Simulation summary

Y_As in arsenic(III) selenide (As₂Se₃) (No. 12) (Wyckoff 4i, first shell of 6 Se, mean neighbour distance 2.68 Å, at the chemical-potential limit most favourable to the defect (Y: -5.19 eV, As: 0 eV, zero = pure element)) was studied in r2SCAN+rVV10 with HSE06 band edges (remark: not checked against measurements), where its formation energy with Fermi level at valence band top (charge +2) equals 0.97 eV, its formation energy with Fermi level at valence band top (charge 0) equals 0.40 eV and its formation energy with Fermi level in mid gap equals 0.40 eV.
Within r2SCAN+rVV10 with HSE06 band edges, Ga_B in h-boron nitride (No. 194) (best-case growth conditions for incorporation, μ_Ga = -0.39 eV and μ_B = -1.77 eV with the elemental standard states as zero) (remark: not converged with the cell's size; not checked against measurements) is found to have a formation energy with Fermi level at valence band top (charge 0) of 3.05 eV, a formation energy with Fermi level at valence band top (charge -1) of 7.77 eV, a formation energy with Fermi level at valence band top (charge -2) of 12.31 eV and a formation energy with Fermi level in mid gap of 3.05 eV.
Bᵢ in diamond cubic elemental silicon (No. 227) (optimal growth conditions for doping, B at -0.06 eV on a chemical-potential scale where the pure element is 0) was studied in r2SCAN with HSE06 band edges (remark: a lower state may be missing; the guest may have taken a host atom's site; not checked against measurements), where its formation energy with Fermi level at valence band top (charge +1) equals 2.97 eV and its formation energy with Fermi level in mid gap equals 3.54 eV.
Znᵢ in CuAu-I GaAlAs₂ (ordered alloy, under the most favorable growth conditions for the defect, Δμ_Zn = 0 eV relative to the elemental phase) was studied in r2SCAN with HSE06 band edges (remark: a lower state may be missing; not checked against measurements), where its formation energy with Fermi level at valence band top (charge +2) equals 0.48 eV, its formation energy with Fermi level at valence band top (charge +1) equals 1.49 eV, its formation energy with Fermi level at valence band top (charge 0) equals 2.69 eV and its formation energy with Fermi level in mid gap equals 2.33 eV.
Within r2SCAN with HSE06 band edges, Co_Al in zinc-blende aluminium arsenide (No. 216) (best-case growth conditions for incorporation, μ_Co = -0.17 eV and μ_Al = -0.91 eV with the elemental standard states as zero) (remark: the defect may not keep this charge in a larger cell; not checked against measurements) is found to have a formation energy with Fermi level at valence band top (charge +1) of 1.67 eV.
Within r2SCAN with HSE06 band edges, P on Ge's site in zinc-blende GeSi (F-43m) (in the growth that favours it most, with chemical potentials relative to the elements of -0.36 eV for P and 0 eV for Ge) (remark: the defect may not keep this charge in a larger cell; not checked against measurements) is found to have a formation energy with Fermi level at valence band top (charge -1) of 2.68 eV.
Within HSE06, Cr on Hf's site in HfZrO4 (P-1) (an ordered alloy, with the pure elements as reservoirs) (remark: a hybrid suits this metal reservoir poorly; not checked against measurements) is found to have a formation energy with Fermi level at valence band top (charge -2) of 12.41 eV.
Within r2SCAN with HSE06 band edges + a polaron self-interaction correction, Zr_Dy in cubic dysprosium(III) oxide (substitutional 8a site bonded to 6 O, mean bond length at the site 2.28 Å, chemical-potential limit that minimises the formation energy, μ_Zr − μ_Zr(elemental) = -0.18 eV, μ_Dy − μ_Dy(elemental) = -1.01 eV) (remark: the guest's 4f shell is frozen; not checked against measurements) is found to have a formation energy with Fermi level at valence band top (charge 0) of 0.15 eV.
Within r2SCAN with HSE06 band edges + a hydrogenic model with r2SCAN's band mass, Ta_In in IGZO (ZnInGaO₄) (No. 160) (best-case growth conditions for incorporation, μ_Ta = -3.48 eV and μ_In = -0.02 eV with the elemental standard states as zero) (remark: not checked against measurements) is found to have a formation energy with Fermi level at valence band top (charge +1) of -1.60 eV and a formation energy with Fermi level at valence band top (charge 0) of 1.39 eV.
Within r2SCAN+rVV10 with HSE06 band edges, Ir_Mo in 2H-molybdenum(IV) sulfide (No. 194) (best-case growth conditions for incorporation, μ_Ir = -0.39 eV and μ_Mo = -1.77 eV with the elemental standard states as zero) (remark: not checked against measurements) is found to have a formation energy with Fermi level at valence band top (charge +1) of 2.40 eV, a formation energy with Fermi level at valence band top (charge 0) of 3.00 eV, a formation energy with Fermi level at valence band top (charge -1) of 3.86 eV, a formation energy with Fermi level at valence band top (charge -2) of 5.36 eV and a formation energy with Fermi level in mid gap of 3.00 eV.
Within r2SCAN with HSE06 band edges, N on O's site in wurtzite BeO (P63mc) (in the growth that favours it most, with chemical potentials relative to the elements of -1.03 eV for N and -4.62 eV for O) (remark: an unsure finite-size correction; not checked against measurements) is found to have a formation energy with Fermi level at valence band top (charge +5) of 0.05 eV, a formation energy with Fermi level at valence band top (charge +4) of -0.12 eV and a formation energy with Fermi level at valence band top (charge +3) of -0.03 eV.
Co_Ti in macedonite (lead titanium oxide) (best-case growth conditions for incorporation, μ_Co = -1.77 eV and μ_Ti = -8.05 eV with the elemental standard states as zero) was studied in r2SCAN with HSE06 band edges (remark: not checked against measurements), where its formation energy with Fermi level at valence band top (charge +1) equals 1.41 eV, its formation energy with Fermi level at valence band top (charge 0) equals 1.41 eV, its formation energy with Fermi level at valence band top (charge -1) equals 1.77 eV, its formation energy with Fermi level at valence band top (charge -2) equals 3.43 eV and its formation energy with Fermi level in mid gap equals 0.25 eV.